First-principles data

Crystal, Case, Theory, Remark, Ti 2p3/2 BE shift from the substrate signal [eV]
bare TiO2 anatase (101) surface, "surface Ti atom (bonded to 5 O, and to N of the adsorbate; 0.5 Å below the adsorbate-free surface's top heavy atom) beside the adsorbed product of the step Hf(NMe2)4 → Hf(NMe2)3* + NMe2*, at a coverage of 0.86/nm²", PBEsol ΔSCF on r2SCAN+rVV10 geometries, "its lab check passed, but had no case like this; the product may have lower forms; less sure, as electrons probably drifted into a level that the hole pulls down; less sure for a transition metal in a compound", -0.60
clean (001) face of TiSi2 in the C54 structure, "surface Ti atom (bonded to H and 8 Si, and to C of the adsorbate; 0.1 Å above the adsorbate-free surface's top heavy atom) beside intact adsorbed GaMe3, at a coverage of 0.64/nm²", RPBE ΔSCF on r2SCAN+rVV10 geometries, "its lab check passed, but had no case like this; the thin slab distorts; the surface is metastable, as it has a lower form; at best metastable, as a reacted form is lower", 0.61
"bare, unpassivated (100) TiN", "surface Ti atom (bonded to H and 5 N; 0.1 Å below the adsorbate-free surface's top heavy atom) beside intact adsorbed SiH(NMe2)3, at a coverage of 0.86/nm²", RPBE ΔSCF on r2SCAN+rVV10 geometries, "its lab check passed, but had no case like this", 0.00